Computed values

At the PBEsol+D3(BJ) level, Be1 Br1 Cl2 Cs1 (space group Cc) (remark: doubtful: it includes the strain energy of another functional's geometry) shows a formation energy referenced to the Cmc21 phases of CsBeCl3 and CsBeBr3 of 3.713 meV atom⁻¹.